Computed values

* HfO2 [Pbca]: r2SCAN meta-GGA (remark: without LO-TO splitting) highest zone-center phonon frequency 798 cm-1; vs measured: HfO2 (monoclinic, P21/c): highest zone-centre phonon 774 cm⁻¹ (highest Raman-active mode, Raman spectroscopy)
* cubic Mn2IrIn intermetallic [#216]: PET-OMat-S (machine-learned potential) (remark: not the ground state; without LO-TO splitting) highest zone-center phonon frequency 205 cm-1
* monoclinic Sc3In2AlN6 (scandium indium aluminum nitride) [#10]: PET-OMAD-S (machine-learned potential) (remark: without LO-TO splitting) highest zone-center phonon frequency 629 cm-1
* FeCuC5N6O [I4mm], -1.2% biaxial strain in the (001) plane: SevenNet-l3i5+D3(BJ) (machine-learned potential) (remark: without LO-TO splitting) highest zone-center phonon frequency 2275 cm-1
* orthorhombic ScHf4Ti intermetallic [#38], +2.4% (100) biaxial strain: r2SCAN meta-GGA (remark: without LO-TO splitting) highest zone-center phonon frequency 217 cm-1
* MoTa2NbC4 [Pmmm]: PET-OMAD-S (machine-learned potential) (remark: without LO-TO splitting) highest zone-center phonon frequency 692 cm-1
* orthorhombic KSrI3 (potassium strontium iodide) [#63]: r2SCAN meta-GGA (remark: without LO-TO splitting) highest zone-center phonon frequency 134 cm-1
* cubic Ra2YMoO6 (radium yttrium molybdenum oxide) [#225], +1.5% biaxial (001) strain at constant perpendicular cell length: PET-MAD-S 1.6 (machine-learned potential) (remark: without LO-TO splitting) highest zone-center phonon frequency 642 cm-1
* β-PtO2, ε_[001] = -4.5%, uniaxial: r2SCAN meta-GGA (remark: without LO-TO splitting) highest zone-center phonon frequency 709 cm-1; vs measured: unstrained PtO2 (α, P-3m1): highest zone-centre phonon 560 cm⁻¹ (Eg, highest of Raman-active modes only, Raman scattering)
* tetragonal Ag3CuCl4 (silver copper chloride) [#121], +3.6% (100) biaxial strain: DFT (PBEsol) (remark: without LO-TO splitting) highest zone-center phonon frequency 239 cm-1
* Ca2In4SO7 [R3m]: r2SCAN+D3(BJ)-ATM (remark: without LO-TO splitting) highest zone-center phonon frequency 578 cm-1
* rhombohedral Hg4Se3Te [#160]: PET-OMat-S (machine-learned potential) (remark: without LO-TO splitting) highest zone-center phonon frequency 159 cm-1
* orthorhombic VIr, ε_[010] = -2.4%, uniaxial: r2SCAN meta-GGA (remark: without LO-TO splitting) highest zone-center phonon frequency 340 cm-1
* orthorhombic TaNi5 intermetallic [#65], in the unit cell of VNi5: DFT (PBEsol) (remark: without LO-TO splitting) highest zone-center phonon frequency 320 cm-1
* orthorhombic SnGe (tin germanide) [#44], under +2.25% shear between [010] and [100]: PET-MAD-S 1.6+D3(BJ) (machine-learned potential) (remark: without LO-TO splitting) highest zone-center phonon frequency 250 cm-1
* hexagonal Ag2Te (silver telluride) [#194]: PET-OMat-S (machine-learned potential) (remark: without LO-TO splitting) highest zone-center phonon frequency 107 cm-1